* Zn2GaO2N [P63mc]: r²SCAN bulk modulus B 166 GPa
* LaBiAl2O6 [Imm2]: r²SCAN hydrostatic piezoelectric charge coefficient 13.3 pC/N, minimum principal strain per unit electric field along the polar axis -1.5 pC/N, maximum shear piezoelectric coefficient 38.1 pC/N, maximum thickness-shear electromechanical coupling coefficient k² 9.3 %
* Sc3SbTe3 [Pm-3m], temperature: 300: r²SCAN (remark: without scattering by electrons; metallic, and in good metals electrons carry most of the heat; the lattice part leaves out scattering by electrons, so may be too high) LTC in the direction of easiest heat flow at room temperature from the phonon Boltzmann equation at the r2SCAN level 7.29 W m-1 K-1, isotopically pure average lattice thermal conductivity at room temperature (r2SCAN, BTE) 7.46 W m-1 K-1, κph,a (300 K, r2SCAN BTE) 7.29 W m-1 K-1, lattice thermal conductivity along the b axis at room temperature (BTE, r2SCAN) 7.29 W m-1 K-1, c-axis phonon thermal conductivity κph at room temperature (Boltzmann transport equation, r²SCAN meta-GGA) 7.29 W m-1 K-1
* MnV4O12 [C2]: r2SCAN+U formation energy from the elements -2.15 eV atom⁻¹